Computed values

Bi2Pd in I4/mmm, +2.4% biaxial strain in the (001) plane by r²SCAN+rVV10 -> density of states within about 0.2 eV of the Fermi energy 0.388 states/eV per atom, average vF 8.721 10⁵ m/s, energy difference ΔE with respect to the unstrained lattice 8.500 meV atom⁻¹, mean in-plane normal stress in the tension-positive convention 2.366 GPa
BeReN2 in P63/mmc by DFT (PBEsol) -> density of states within about 0.2 eV of the Fermi energy 0.508 states/eV per atom
CoPtAl in P3m1, no. 156 by DFT (PBEsol) -> density of states within about 0.2 eV of the Fermi energy 0.844 states/eV per atom, average vF 3.203 10⁵ m/s, spin polarization ratio near the Fermi energy -22.63 %, largest local spin magnetic moment μ_spin 0.574 μB
Al3V2As3 in R32, no. 155, no spin by MS2 -> density of states within about 0.2 eV of the Fermi energy 0.974 states/eV per atom